Se8S (C2), interstitial H by the study of a defect (r²SCAN+rVV10, against HSE06's band edges) -> defect formation energy for a midgap Fermi level, minimized over the allowed atomic chemical potentials 1.67 eV
MoGaAl (No. 38) by r²SCAN+rVV10 -> bulk modulus K 165 GPa
YRu2Ge2 (I4/mmm) by r2SCAN meta-GGA -> Wulff-shape surface energy Σγ_hkl A_hkl/ΣA_hkl 1.65 J/m², dominant facet family's share of the equilibrium crystal shape (ECS) area 40 %, flatness of the equilibrium crystal habit 1.55, crystal elongation from the Wulff construction 1, Wadell sphericity of the Wulff polyhedron 0.93, energy of formation of a 5 nm nanocrystal -0.470 eV per atom
(11-21)-oriented TbPdTl surface (No. 189) by r2SCAN meta-GGA -> surface energy γ 1.03 J/m²